r2SCAN ΔSCF run on glassy InGaZnO₄, Ga atom (neighbours O at 1.81, 1.83, 1.89 and 1.89 Å; nearest metal In at 2.98 Å; 2.45 Å from the defect) at an O vacancy (charge +2; the missing O was bonded to 2 In and 1 Zn; nearest metals In at 2.2 Å, Ga at 2.4 Å, Zn at 2.7 Å, Ga at 3.0 Å and In at 3.0 Å) (remark: not checked against measurements; a learned potential made the glass; without the cell's charged background, about 0.2 eV higher per unit of positive charge) finished: Ga 2p BE shift vs. mean Ga BE of the defect-free film = -0.05 eV